Ir growth on Ir(211) by thermal ALD, half-cycle A: Ir(CH<sub>2</sub>CHCH<sub>2</sub>)<sub>3</sub>, half-cycle B: H<sub>2</sub>, doses: 10 Pa for 2 s then 100 Pa for 10 s, with 5 s purges / a mean-field microkinetic model on rev-vdW-DF2 (worse than guessing on published processes) (remark: this model missed its lab check; every site acts as a step edge in the model; the precursor already loosens a ligand as it lands; the model has no sink for the precursor's carbon, so any that stays limits growth; self-limited growth; growth that counts as self-limited may still rise with the dose) / net growth per cycle (GPC) of Ir at 300 °C: 13 atoms/nm²